With HSE06-D3(BJ)//r²SCAN+rVV10, we obtain for the reaction O-H* + Ta(NMe2)5 → O-Ta(NMe2)4* + HNMe2 (first ligand exchange) on amorphous HfO2 with 6.7 OH per nm² (1.19 nm² cell) (remark: r2SCAN+rVV10 missed its lab check on barriers; a barrierless path may exist; one patch of a glass that a learned potential made; the path ends above the lowest product, and the step's own rise may be far lower) an overall kinetic barrier for reaction and desorption (largest cumulative climb between any state and a later one) of 0.15 eV.
With optB88-vdW//rev-vdW-DF2, we obtain for N2H4 on Mo(321) with 6.3 preadsorbed Br atoms per nm² (surface cell area 1.11 nm²) (remark: the same calculation in rev-vdW-DF2 missed its lab check on clean surfaces) an adsorption energy (negative values indicate binding) of -1.54 eV and an adsorption energy relative to that on the clean surface (positive = destabilized) of 0.31 eV.
Calculations on a free-standing (100) film of 8 cation layers cut from tetragonal (P42/nmc) Hf0.5Zr0.5O2 (indexed on a 3.6 × 3.6 × 5.2 Å cell, Hf and Zr in alternate planes, with 3 HF taken up on each face per 37 Å² cell) with LDA on r²SCAN+rVV10 geometries (remark: not checked against measurements; the bare film is only metastable; it may have no barrier to the lower form; only metastable) yield a total-energy change on adsorption per HF added to the pristine slab (negative if stabilizing) of -2.219 eV.
Calculations on CH3 adsorption on the Ru/Si-terminated CsCl-type RuSi(110) surface bearing 7.2 Cl per nm² (surface cell area 0.97 nm²) with rev-vdW-DF2 (remark: the surface itself rearranges; the layer rearranges into a higher form than its reference, and a lower one may exist) yield a Bader net charge Q_ads of -0.58 e, an adsorption-induced work function change of -0.04 eV and a highest harmonic wavenumber of the adsorbate of 3034 1/cm.
With r²SCAN+rVV10//rev-vdW-DF2, we obtain for CHCHCHCHCO* + O* → CCHCHCHCO* + OH* on Pt(111) (remark: not checked against measurements) a ΔEr (each adsorbed species calculated separately) of -0.04 eV.
With DFT (PBEsol), we obtain for a sulfur vacancy neighboring a carbon-on-sulfur substitution in 2H-MoS2 (P6_3/mmc, no. 194) (2H polytype, at the measured lattice, charge 0, C3v symmetry, local vibrational mode: the highest of 2, 2-fold degenerate) a harmonic wavenumber ν̃ of 724 1/cm.
With r²SCAN+rVV10, we obtain for WCl5 adsorbed on bare Ti-terminated TiN(111) (coverage 1.08 × 10¹⁴ cm⁻², molecular state) (remark: this method missed its lab check; the program warned about an electronic state; may include a change of the slab's magnetic state; the slab's magnetism is unchecked; the slab's magnetism is probably much exaggerated; at best metastable, as a reacted form is lower in r2SCAN+rVV10) an E_ads (negative for stable adsorption) of -8.08 eV.
Calculations on nitrogen at a substitutional site neighboring carbon at a substitutional site in diamond-cubic Ge (Fd-3m, no. 227) (at the measured lattice, charge 0, spin 1/2, about C3v symmetry, nucleus: Ge with 1 C at 1.99 Å and 3 Ge at 2.47 to 2.50 Å, 1.99 Å from the atom with the most spin, mean of 3 alike) with r²SCAN on HSE06 geometries (remark: the isotropic part lacks core polarization) yield a ⁷³Ge Fermi contact hyperfine interaction of 9.51 MHz and a ⁷³Ge axial hyperfine parameter b (defined by A∥ = a + 2b) of -0.62 MHz.
Calculations on an As vacancy close to the interface between Al2O3 and the As-terminated GaAs(001) surface (3.6 Å into the GaAs from interface 1, the upper As-terminated (001) face of GaAs against Al2O3, at a site bonded to 4 Ga) with DFT (r2SCAN) (remark: one site in one model; one charge is only metastable; the same calculation in HSE06 missed its lab check) yield a trap energy ET − EV for the +3/+2 transition, with respect to the GaAs valence band of -0.01 eV.
With PBE0-D3(BJ)/SMD//B3LYP-D4 with 12 explicit outer waters, we obtain for the reaction [Cd(C2H7NO)(H2O)4]²⁺ + H2O = [Cd(C2H7NO)(OH)(H2O)4]⁺ + H⁺ in water (ligand, in any protonation state: ethanolamine) (remark: the same calculation in ωB97M-V/SMD missed its lab check; the method's mean absolute error on like measurements is 2.2 log units) a −log₁₀ Ka (T = 25 °C) of 9.3.
Calculations on cleavage on the (100) plane of NiSi2 (Fm-3m) (fluorite-type structure, with a stepped cut in a cell of 5.38 × 5.38 Å) with PBEsol on rescaled r²SCAN geometries (remark: not checked against measurements) yield a relaxed W_sep (two-surface total, lowest-energy r2SCAN geometry found) of 3.17 J m-2.
Calculations on the reactant complex of the gas-phase reaction RuCp2 + Si(NH2)(OSiH3)3 → Ru(NH2)Cp + Si(OSiH3)3(cyclo[CHCHCHCHCH]) (singlet; second reactant: a molecular model of an amino group on oxide; surface modeled: silicon oxynitride) with ωB97X-D3(BJ) yield a length of the Ru–C bond that is cleaved in the reaction of 2.16 Å, a Mayer bond index of the Ru-C bond that the reaction cleaves of 2.47, a length of the Si–N bond that is cleaved in the reaction of 1.69 Å, a Mayer bond index of the Si-N bond that the reaction cleaves of 1.35, a Ru–N distance (bond formed in the reaction) of 3.88 Å and a MBO of the Ru–N bond that forms in the reaction of 0.00.